* hexagonal CoRu3 (P-6m2): DFT (r2SCAN) incompressibility 291 GPa